Simulation summary

trigonal ordered Ga0.75Al0.25Sb in P3m1
functional: DFT-r2SCAN
remark: doubtful: it includes the strain energy of another functional's geometry
E_f: -0.24 eV/atom

InTe, sheet, on the lattice of InSe
functional: DFT-PBEsol
mean NN distance: 2.775 Å
thickness t measured between outermost atomic centres: 3.901 Å
avg. NN distance at the Te site (3 neighbors): 2.837 Å